DFT results

* BiSnCl<sub>5</sub> (space group P2<sub>1</sub>/c, monoclinic): r2SCAN meta-GGA enthalpy of formation -1.1 eV/atom
* Sm<sub>16</sub>AsS<sub>15</sub> (space group Pmmm, orthorhombic): r2SCAN meta-GGA enthalpy of formation -2.3 eV/atom
* TiTaO<sub>4</sub> (space group P-42<sub>1</sub>m, tetragonal): r²SCAN+U enthalpy of formation -3.2 eV/atom
* NiB8 (space group P-1): r2SCAN meta-GGA enthalpy of formation 0.0 eV/atom
* Mn<sub>2</sub>O(PO<sub>4</sub>) (space group C2/c, monoclinic): HSE06 hybrid DFT enthalpy of formation -2.2 eV/atom
* InZr<sub>3</sub>N<sub>5</sub> (space group Cm, monoclinic): r2SCAN meta-GGA enthalpy of formation -1.3 eV/atom
* Y<sub>2</sub>FeS<sub>4</sub> (space group Pbam, orthorhombic): r²SCAN+rVV10 enthalpy of formation -1.8 eV/atom
* Ta4B3 (space group Cmcm): r2SCAN meta-GGA enthalpy of formation -0.6 eV/atom